single Ag_ad on clean Al₂O₃(0001) (α phase) / rev-vdW-DF2 (remark: the same calculation in r2SCAN+rVV10 missed its lab check on barriers) / lowest hopping diffusion barrier 0.100 eV
amorphous phase of InGaZnO₄ (270 K/ps quench), In atom (bonded to 5 O; 3.26 Å from the defect) at interstitial H (charge +1; as a hydroxyl; nearest metals Ga at 2.4 Å, Zn at 2.4 Å, Zn at 2.6 Å, Zn at 2.9 Å and Zn at 3.2 Å) / HSE06 on r2SCAN geometries (remark: such values missed their lab check, which had only other elements; a learned potential made the glass) / ¹¹⁵In quadrupolar coupling constant C_Q -159 MHz
non-crystalline silicon oxycarbide containing 9 atom % C but no H (simulation cell Si₄₂C₁₀O₆₄), reaction Si-O + NH3 → Si-NH2 + H-O of one molecule with one Si-O bond, at one 1.66 Å bond picked as typical, with the attacked Si bonded to 3 O and 1 C, and the leaving O to 2 Si at an angle of 129° to the bond / PBE0-D3(BJ) on r2SCAN+rVV10 geometries (remark: barely checked against measurements; the glass is a bond-switching model; probably about 0.2 eV too low, to judge by coupled cluster on molecules) / relative TS energy ΔE_TS (w.r.t. the gas-phase reactant and guest-free glass) 1.31 eV
ZrAu₃ (No. 59), averaged over orientations, single crystal with fully diffuse surfaces, with the a axis shorter than b / RPBE + a Boltzmann size-effect model (remark: not checked against measurements; its bulk resistivity comes from a calculation that missed its lab check) / film resistivity ρ at t = 5 nm, T = 295 K 50.5 uOhm cm / film resistivity ρ at t = 10 nm, T = 295 K 42.2 uOhm cm / film resistivity ρ at t = 20 nm, T = 295 K 38.0 uOhm cm / film resistivity ρ at t = 50 nm, T = 295 K 35.8 uOhm cm
gas-phase reaction SiH3(NHtBu) → SiH2 + tBuNH2 / CCSD(T)//PBE0-D3(BJ) (remark: not checked against measurements) / enthalpy of reaction at 298 K 269.4 kJ mol⁻¹
an O vacancy holding one H in amorphous Ga-Zn oxide (Ga:Zn = 5:1), mean over sites / r2SCAN (remark: a learned potential made the glass; not checked against measurements; leaves out levels buried in the valence band, so may be too shallow) / filled Kohn-Sham defect level relative to the conduction band minimum, charge -1 -1.17 eV
zincblende Al₀.₇₅Sc₀.₂₅N with 2.08% Y cation substitution, stress-free, one quasi-random Al35Sc12YN48 cell / r2SCAN+rVV10 / effective coordination number of Al 4.0 / mean bond length around Al 1.910 Å / effective coordination number of Sc 4.0 / mean bond length around Sc 2.066 Å / effective coordination number of Y 4.0 / mean bond length around Y 2.181 Å
HfZrO₄ (hafnium zirconate) (No. 7), vacancy–H complex (v_O–Hᵢ), polar orthorhombic phase, Hf and Zr in alternate (001) planes, charge -3, at a 3-fold site of O, C1 symmetry, local vibrational mode: the 2nd highest of 3 / r2SCAN / fractional contribution of the defect's hydrogen atom to the kinetic energy of the mode 0.98
Cu (111), bare, reaction Ru(tmm)(CO)3 → Ru(tmm)(CO)2* + CO* (Ru(tmm)(CO)3 = tricarbonyl(trimethylenemethane)ruthenium) at a full inhibitor layer of CF3COOH (bound by CF3COOH → C2O2F3* + ½ H2; 6.1 per nm²), less one molecule per cell,, 1.48 nm² cell, gas at 10 Pa / transition-state theory on optB88-vdW//r2SCAN+rVV10 (remark: not checked against measurements; a surface atom is drawn up, over an unknown barrier; an unconfirmed saddle; the inhibitors move aside, over an unknown barrier; the product can fall back, so it assumes a further step that takes 1 s; with estimated vibrations) / log10 of net reaction events per site per second at 150 °C, disregarding competing reactions -19.0 / log10 of net reaction events per site per second at 250 °C, disregarding competing reactions -17.9 / log10 of net reaction events per site per second at 350 °C, disregarding competing reactions -17.1
gaseous Si(SiMe3)Cl2, name: dichloro(trimethylsilyl)silicon / CCSD(T)//ωB97X-D3(BJ) / adiabatic ionisation potential (AIP) 6.75 eV
HfO₂ (polar orthorhombic, Pca2_1) co-doped with Y on 12.5% and Si on 6.25% of cation sites, with charge-compensating vacancies on 3.12% of the O sublattice, stress-free, one quasi-random Hf26Y4Si2O62 cell, single domain, axis 1 the long one and 3 along the polarization as counted from fluorite / HSE06 (remark: not checked against measurements; the polar phase is strongly distorted) / e31 -2.14 C m⁻² / e32 -2.07 C m⁻² / e15 -0.08 C m⁻² / e24 0.81 C m⁻²
densified SiO₂ glass, one H2 molecule, at one cell's lowest site, centred 3 Å from the nearest atom of the undisturbed glass, closest contact H to O 2.84 Å / r2SCAN+rVV10 (remark: not checked against measurements; the glass is a bond-switching model) / incorporation energy E_inc (free-gas reference, negative means bound) -0.14 eV / E_sol(with ZPE) − E_sol(without ZPE) 0.07 eV
H transfer from adsorbed SiHCl to the Mo/Si-terminated tetragonal MoSi₂(110) surface to give SiCl* and H* / r2SCAN+rVV10//rev-vdW-DF2 (remark: the same calculation in rev-vdW-DF2 missed its lab check; the path may rise further; the barrier may be far too high, as the path may not begin at the reactant's lowest pose; only an estimate, as no saddle converged) / activation barrier relative to the adsorbed reactant 0.61 eV
otherwise hydrogen-covered germanium (110) surface, reaction Sb(CH3)3(g) → Sb(CH3)2* + CH3* (dissociative adsorption) at two bonded surface atoms (bare Ge and bare Ge), 1.36 nm² cell / transition-state theory on r2SCAN+rVV10 (remark: this method missed its lab check on barriers; a higher saddle may lie on the way) / common logarithm of the rate constant in s⁻¹ for the adsorbed reactant to cross the barrier at 300 °C -1.1 / common logarithm of the rate constant in s⁻¹ for the adsorbed reactant to cross the barrier at 400 °C 1.0 / common logarithm of the rate constant in s⁻¹ for the adsorbed reactant to cross the barrier at 500 °C 2.5
Al(CH₃)₃Cl_ads on molybdenum (110) / RPBE//rev-vdW-DF2 (remark: the same calculation in rev-vdW-DF2 missed its lab check; a pose with a barely broken bond is lower; some starts fell apart, so it may be short-lived) / formation energy (reference phases: Al(s), CH₄(g), HCl(g), H₂(g)) 0.61 eV
W (110), bare, (diisopropylamino)silane adsorbed on a full inhibitor layer of (dimethylamino)trimethylsilane (bound by SiMe3(NMe2) → SiC5H14N* + ½ H2; 2.0 per nm²), 1.48 nm² cell / r2SCAN+rVV10 (remark: the inhibitors move aside, over an unknown barrier) / minimum H(molecule)–W(surface) distance 1.82 Å / minimum Si(molecule)–W(surface) distance 2.59 Å / z(Si, precursor) − z(top heavy atom, undisturbed layer) -2.7 Å / total Bader charge of the adsorbed molecule -0.75 e
wurtzite AlN doped with 33.3% Lu on the cation sites, (0001) film at +2% biaxial strain, one quasi-random Al32Lu16N48 cell, uniform polarization reversal through the layered hexagonal structure / PBEsol (remark: the same calculation in r2SCAN+rVV10 missed its lab check; real films switch at far lower fields) / intrinsic coercive field from max. dE/dP along the path, forward switching 17.3 MV/cm / intrinsic E_c from the steepest slope of the path (backward) 17.4 MV/cm
gaseous InCl2(OH2), name: aquadichloroindium / CCSD(T)//ωB97X-D3(BJ) (remark: not checked against measurements) / vertical ionization energy 8.60 eV / adiabatic ionisation potential (AIP) 7.24 eV / vertical electron affinity (VEA) 2.32 eV / adiabatic electron affinity (AEA) 3.22 eV / vertical detachment energy of the anion 4.07 eV
single Cu adatom on 1 ML pseudomorphic Cu/Co(0001) / r2SCAN+rVV10 (remark: this method missed its lab check on metal adatoms; the added element's arrangement is assumed) / energy change on adsorbing an isolated atom on the surface (negative if bound) -3.296 eV
reaction Ru(C6H6)(chd)* + O* → Ru(cyclo[CCHCHCHCHCH])(chd)* + OH* on Ru(0001) precovered with 5.0 O per nm², 1.59 nm² cell, chd: 1,3-cyclohexadiene / harmonic transition-state theory on rev-vdW-DF2 (remark: this method missed its lab check on clean surfaces' barriers; the barrier may be too high, as the path starts above the reactants' lowest state; a lower path, on which other bonds change too, may exist; may be too fast, as any rise to the separated fragments isn't counted) / log10 k_fwd (s⁻¹ per site, unit coverages) at 200 °C -3.7 / log10 k_fwd (s⁻¹ per site, unit coverages) at 300 °C -0.8 / log10 k_fwd (s⁻¹ per site, unit coverages) at 400 °C 1.3
TiI₄/Al(CH₃)₃ thermal ALD process for TiAl on Al-terminated γ-TiAl(110), doses: 10 Pa for 2 s then 100 Pa for 10 s, with 5 s purges / a mean-field microkinetic model on optB88-vdW//rev-vdW-DF2 (worse than guessing on published processes) (remark: this model missed its lab check; saturation is unsure, as dense layers rebuild the surface; no growth of TiAl, with solid TiC favoured; that may be false, as this functional puts deposition too far uphill; not yet steady) / net Al gain per ALD cycle at a substrate temperature of 100 °C 0.00 atoms/nm² / net Ti gain per ALD cycle at a substrate temperature of 100 °C 0.022 atoms/nm² / net Al gain per ALD cycle at a substrate temperature of 300 °C 0.029 atoms/nm² / net Ti gain per ALD cycle at a substrate temperature of 300 °C 0.00 atoms/nm²
Ge-doped 3C-SiC (F-43m) with 3.7% of the Si sites substituted (1.8×10²¹ cm⁻³), periodic array of neutral dopants, at the undoped r2SCAN lattice, no spin-orbit coupling / TASK on r2SCAN geometries (remark: not checked against measurements) / root-mean-square matrix element for electron scattering by dopants, multiplied by the cell volume, at wavevector transfer 0.96 Å⁻¹ and 0.89 eV from the band edge 6 eV Å³
periodic (001) heterostructure of rutile-structured TiO₂ and GeO₂, 3 and 3 cation planes in turn, stress-free, space group Amm2, the ideal rutile cell's axes a ≤ b / LDA (remark: not checked against measurements; the cell is polar, so this may be a frozen ferroelectric's response; undoped rutile TiO2 comes out much too soft) / ionic polarisation using formal charges 11.3 μC cm⁻²
electron-induced heterolytic cleavage of gas-phase In(OSiH₃) into the In cation and the SiH₃O anion / B2GP-PLYP-D3(BJ)//ωB97X-D3(BJ) (remark: not checked against measurements) / 0 K thermochemical limit for the reaction 7.07 eV